Computed values

HfCo3 (Pm-3m), on the lattice of HfIr3 | PBEsol | average DOS within approximately ±0.2 eV of the Fermi level 1.348 states/eV per atom | Fermi velocity averaged over the Fermi surface 1.976 10⁵ m/s | spin polarization P close to the Fermi level -93.60 % | maximum spin magnetic moment on a single atom 1.100 μB
tetragonal TiZrZn2 (No. 99), with the lattice vectors of Mg2ZrTi | WC | average DOS within approximately ±0.2 eV of the Fermi level 0.821 states/eV per atom | Fermi velocity averaged over the Fermi surface 3.454 10⁵ m/s
rutile ruthenium dioxide, under +3.38% shear between [100] and [001] | r²SCAN | average DOS within approximately ±0.2 eV of the Fermi level 0.507 states/eV per atom | intraband plasma frequency ω_p (isotropic average) 3.420 eV | orientation-averaged ρλ product 13.80 10⁻¹⁶ Ω m² | E_strain 4.534 meV per atom | σ_shear 4.138 GPa; vs experiment: unstrained RuO2 (P42/mnm): plasma energy = 5.22 eV (Drude term of Drude-Lorentz fit, bulk)
rhombohedral Sb3GaAlN5 (No. 160) | WC | average DOS within approximately ±0.2 eV of the Fermi level 0.256 states/eV per atom
CuSn2 (Fm-3m) | LDA (remark: doubtful) | average DOS within approximately ±0.2 eV of the Fermi level 0.466 states/eV per atom | Fermi velocity averaged over the Fermi surface 11.10 10⁵ m/s
Cd6Si2N (Fm-3m), on the lattice of Mg6Si2N | PBEsol | average DOS within approximately ±0.2 eV of the Fermi level 0.272 states/eV per atom
tetragonal MoTa5 (No. 123) | PBEsol | average DOS within approximately ±0.2 eV of the Fermi level 1.118 states/eV per atom | polycrystalline shear modulus in the Voigt-Reuss-Hill approximation 61.90 GPa | E_Hill 169.6 GPa | elastic stiffness c11 329.4 GPa | elastic stiffness c12 159.4 GPa | elastic stiffness c13 166.9 GPa
Mn2SnSe4 (Cmmm), on the lattice of Mn2SnS4 | r²SCAN | average DOS within approximately ±0.2 eV of the Fermi level 0.123 states/eV per atom | maximum spin magnetic moment on a single atom 4.274 μB
tetragonal Rh4W (No. 139) | LAK | average DOS within approximately ±0.2 eV of the Fermi level 0.936 states/eV per atom
Co2HfSi2 (I4/mmm), +2.4% shear strain between [100] and [001] | vdW-DF3-opt2 | average DOS within approximately ±0.2 eV of the Fermi level 0.539 states/eV per atom | E_strain 2.756 meV per atom | σ_shear 2.799 GPa
rhombohedral PbCrS2 (No. 166) | HSE12s | average DOS within approximately ±0.2 eV of the Fermi level 0.195 states/eV per atom | spin polarization P close to the Fermi level 35.39 % | maximum spin magnetic moment on a single atom 3.013 μB
GaAl3N2As2 (Cmm2) | r2SCAN+D3(BJ)+SOC | average DOS within approximately ±0.2 eV of the Fermi level 0.130 states/eV per atom
cubic ZnGaYLa (No. 216), with the lattice vectors of LaYGaAl | PBEsol | average DOS within approximately ±0.2 eV of the Fermi level 0.897 states/eV per atom | Fermi velocity averaged over the Fermi surface 2.651 10⁵ m/s | intraband plasma frequency ω_p (isotropic average) 3.161 eV | orientation-averaged ρλ product 19.27 10⁻¹⁶ Ω m²
tetragonal rubidium tetrachlorochromate(II) (No. 139) | vdW-DF-cx | average DOS within approximately ±0.2 eV of the Fermi level 0.131 states/eV per atom | spin polarization P close to the Fermi level 100 % | maximum spin magnetic moment on a single atom 3.642 μB; vs experiment: ordered moment = 3.8 μB (K2NiF4 type, for Cr, 4.3 K, neutron scattering)
Ti3In (I4/mmm) | LDA (VWN) | average DOS within approximately ±0.2 eV of the Fermi level 1.013 states/eV per atom | Fermi velocity averaged over the Fermi surface 2.320 10⁵ m/s
hexagonal InPt (No. 194) | TPSS | average DOS within approximately ±0.2 eV of the Fermi level 0.331 states/eV per atom | Fermi velocity averaged over the Fermi surface 8.787 10⁵ m/s